DFT results

crystal & symmetry & case & theory & remark & surface energy [J/m2] \\
\hline
AuAlS$_{2}$ & P4$_{2}$/m, No. 84 & (101) surface plane, 8.3-Å-thick slab & HSE & - & 0.35 \\
MgCN$_{2}$ (magnesium cyanamide) & R$\bar{3}$m, No. 166 & (10$\bar{1}$0) surface plane, 7.5-Å-thick slab & GGA-PBEsol & - & 1.44 \\
RhPt$_{2}$B & Pmmn, No. 59 & (100) surface plane, 6.9-Å-thick slab & HSE12s & doubtful: it includes the strain energy of another functional's geometry & 2.15 \\
CoVO$_{4}$ & C2/m, No. 12 & (001) surface plane, 5.9-Å-thick slab & r²SCAN & - & 0.74 \\
In$_{2}$AlSb$_{3}$ & Cm, No. 8 & (010) surface plane, 8.6-Å-thick slab & HSE12s+SOC & doubtful: it includes the strain energy of another functional's geometry & 0.40 \\
stannite Cu$_{2}$HgGeTe$_{4}$ & - & (100) surface plane, 12.3-Å-thick slab & r²SCAN & - & 0.47 \\
ThNa$_2$F$_6$ & P321 & (10$\bar{1}$0) surface plane, 10.4 Å thick film & r2SCAN+SOC & doubtful: it includes the strain energy of another functional's geometry & 0.31 \\
BaSr$_{2}$CrF$_{8}$ & P$\bar{1}$, No. 2 & (110) surface plane, 7.1-Å-thick slab & HSE & - & 0.29 \\
CaVGe$_{3}$ & P6$_{3}$/mmc, No. 194 & (10$\bar{1}$0) surface plane, 21.3-Å-thick slab & GGA-PBEsol & - & 1.03 \\
ScTiIr & P$\bar{6}$2m, No. 189 & (10$\bar{1}$0) surface plane, 9.4-Å-thick slab & r²SCAN & - & 2.12 \\
PbO$_{2}$ (lead dioxide) & Pnnm, No. 58 & (100) surface plane, 12.5-Å-thick slab & SCAN+rVV10 & doubtful: it includes the strain energy of another functional's geometry & 1.08 \\
Hf$_{3}$PTe$_{3}$ & P2$_{1}$/m, No. 11 & (010) surface plane, 5.7-Å-thick slab & GGA-PBEsol & - & 1.10 \\
HgS (mercury sulfide) & Pmn2$_{1}$, No. 31 & (100) surface plane, 3.8-Å-thick slab & GGA-PBEsol & - & 0.08 \\
WGe$_{2}$ (tungsten digermanide) & Pnma, No. 62 & (001) surface plane, 12.8-Å-thick slab & r²SCAN & - & 2.55 \\
MoCo$_{3}$Al$_{2}$ & P4/mmm, No. 123 & (101) surface plane, 5.2-Å-thick slab & GGA-PBEsol & - & 3.04 \\
YbZnPb & P6$_{3}$mc, No. 186 & (10$\bar{1}$0) surface plane, 8.1-Å-thick slab & r²SCAN & doubtful & 1.05 \\
Heusler MgNi$_{2}$In & - & (110) surface plane, 8.6-Å-thick slab & GGA-PBEsol & - & 1.28 \\
Sc$_{3}$ZnAl$_{3}$Si$_{2}$ & P$\bar{6}$2m, No. 189 & (10$\bar{1}$0) surface plane, 5.8-Å-thick slab & r²SCAN & - & 1.35 \\
Ag$_{5}$Cu$_{3}$ & I4mm, No. 107 & (100) surface plane, 7.9-Å-thick slab & r2SCAN+SOC & doubtful: it includes the strain energy of another functional's geometry & 1.15 \\
Hf2CSe & P63/mmc & (11-20) surface, 8.5 Å film & GGA-PBEsol & - & 2.38 \\
FrK2NbO4 & I-42m & (100) surface, 13.0 Å film & HSE & - & 0.31 \\
BaFeRhP$_{2}$ & I$\bar{4}$m2, No. 119 & (100) surface plane, 5.8-Å-thick slab & SevenNet-0 (machine-learned potential) & - & 0.88 \\
PtCu$_{2}$ & I4$_{1}$/amd, No. 141 & (001) surface plane, 11.1-Å-thick slab & optB88-vdW & doubtful: it includes the strain energy of another functional's geometry & 2.01 \\
SrCa$_{2}$Ga$_{2}$ & P4/mbm, No. 127 & (101) surface plane, 7.7-Å-thick slab & GGA-PBEsol & - & 0.70 \\